Compound & Case & Method & net Bader charge on the Si atom [e] & Total Bader charge of the ligands [e] & Outward displacement Δz of the silicon atom [angstrom] & Shortest Si–surface bond length [angstrom] & Number of bonds anchoring the silicon atom to the surface that remain \\
\hline
α-cristobalite SiO₂(101) with an F coverage of 4.9 nm⁻² & top Si atom (originally bonded to 3 O and 1 F) carrying 1 OiPr (the surface has 1 F fewer), 1.63 nm² cell & r2SCAN+rVV10 & 3.35 & -0.80 & 0.06 & 1.62 & 3 \\